Within DFT-PBEsol, MoPt (Pmma) (-1.6% biaxial strain in the (010) plane) is found to have a wavenumber of the lowest-lying optical phonon at the Brillouin zone centre (negative if imaginary) of 98.01 cm⁻¹.
Within DFT (r2SCAN), cadmium monoxide (#160) (+2% axial strain along [0001] at fixed cross-section) is found to have a wavenumber of the lowest-lying optical phonon at the Brillouin zone centre (negative if imaginary) of 46.53 cm⁻¹.
NaKO (#160) was studied in MACE-MPA-0 (machine-learned potential), where its wavenumber of the lowest-lying optical phonon at the Brillouin zone centre (negative if imaginary) equals 161.8 cm⁻¹.
Within DFT (r2SCAN), Hf2Mo (#63) is found to have a wavenumber of the lowest-lying optical phonon at the Brillouin zone centre (negative if imaginary) of 71.27 cm⁻¹.
Nb2TiSnS8 (#2) was studied in r2SCAN+D3(BJ), where its wavenumber of the lowest-lying optical phonon at the Brillouin zone centre (negative if imaginary) equals 29.41 cm⁻¹.
Within rVV10, LaH2Br (R-3m) (at 6 GPa) is found to have a wavenumber of the lowest-lying optical phonon at the Brillouin zone centre (negative if imaginary) of 53.87 cm⁻¹.
Na2CdCl4 (#65) was studied in r2SCAN+D4, where its wavenumber of the lowest-lying optical phonon at the Brillouin zone centre (negative if imaginary) equals 65.61 cm⁻¹, its average ε_∞ equals 2.646 and its long-wavelength index of refraction (isotropic average) equals 1.627.
CdBe4S2Se3 (Imm2) (+3% uniaxial strain along [010], other dimensions held) was studied in DFT (r2SCAN), where its wavenumber of the lowest-lying optical phonon at the Brillouin zone centre (negative if imaginary) equals 51.97 cm⁻¹, its average ε_∞ equals 5.585 and its long-wavelength index of refraction (isotropic average) equals 2.363.
Within BEEF-vdW, PdAgO2 (#47) (ε_biax = -2% in the (001) plane) is found to have a wavenumber of the lowest-lying optical phonon at the Brillouin zone centre (negative if imaginary) of 101.2 cm⁻¹.
Within DFT (r2SCAN), Ca2N2F (#15) is found to have a wavenumber of the lowest-lying optical phonon at the Brillouin zone centre (negative if imaginary) of 143.8 cm⁻¹.
Na2HgSiSe4 (#121) was studied in DFT (r2SCAN), where its wavenumber of the lowest-lying optical phonon at the Brillouin zone centre (negative if imaginary) equals 31.46 cm⁻¹.
Ca2AuZn3 (#8) was studied in PET-OMat-S (machine-learned potential), where its wavenumber of the lowest-lying optical phonon at the Brillouin zone centre (negative if imaginary) equals 65.47 cm⁻¹.
Within SevenNet-l3i5 (machine-learned potential), YCo2SiSb (#107) is found to have a wavenumber of the lowest-lying optical phonon at the Brillouin zone centre (negative if imaginary) of 112.0 cm⁻¹.
NbRh3 (Pm-3m) was studied in HSE12, where its wavenumber of the lowest-lying optical phonon at the Brillouin zone centre (negative if imaginary) equals 151.2 cm⁻¹.
Within DFT (r2SCAN), Cd2Hg3STe4 (#8) (-2.4% axial strain along [010] at fixed cross-section) is found to have a wavenumber of the lowest-lying optical phonon at the Brillouin zone centre (negative if imaginary) of 14.01 cm⁻¹.
Within DFT (LDA), In2PbF4 (#139) is found to have a wavenumber of the lowest-lying optical phonon at the Brillouin zone centre (negative if imaginary) of 61.96 cm⁻¹.
CoNi3Ga4Ge4 (I-42m) (-2.4% uniaxial strain along [110]) was studied in DFT (r2SCAN), where its wavenumber of the lowest-lying optical phonon at the Brillouin zone centre (negative if imaginary) equals 94.62 cm⁻¹.
Within PET-OMat-S (machine-learned potential), Ag2CdGeSe3Te (#8) (ε_biax = +1.6% in the (010) plane) is found to have a wavenumber of the lowest-lying optical phonon at the Brillouin zone centre (negative if imaginary) of 27.77 cm⁻¹.
Within hybrid DFT (HSE06), In3AlP3Sb (#25) (ε_biax = +2% in the (100) plane) is found to have a wavenumber of the lowest-lying optical phonon at the Brillouin zone centre (negative if imaginary) of 64.79 cm⁻¹.
Within DFT (r2SCAN), YNiHgGe2 (#119) ((001) in-plane biaxial strain of +2.25%, no out-of-plane cell relaxation) is found to have a wavenumber of the lowest-lying optical phonon at the Brillouin zone centre (negative if imaginary) of -26.02 cm⁻¹.
Ag2Cu2TiS4 (#121) was studied in MACE-MPA-0 (machine-learned potential), where its wavenumber of the lowest-lying optical phonon at the Brillouin zone centre (negative if imaginary) equals 47.10 cm⁻¹.
LaNi3Zn2 (#65) was studied in MACE-MPA-0 (machine-learned potential), where its wavenumber of the lowest-lying optical phonon at the Brillouin zone centre (negative if imaginary) equals 75.68 cm⁻¹.
Within DFT (r2SCAN), MgZnC4N4S4 (#82) is found to have a wavenumber of the lowest-lying optical phonon at the Brillouin zone centre (negative if imaginary) of 65.36 cm⁻¹.
CdZn2S2Se (#119) (P = 2 GPa) was studied in DFT-PBEsol, where its wavenumber of the lowest-lying optical phonon at the Brillouin zone centre (negative if imaginary) equals 56.24 cm⁻¹, its lattice thermal conductivity at 300 K, averaged over x, y and z equals 11.54 W/m-K, its lattice contribution to the thermal conductivity normal to the c axis at 300 K equals 12.64 W/m-K and its orientation-averaged phonon thermal conductivity at 300 K for isotopically pure material equals 11.98 W/m-K.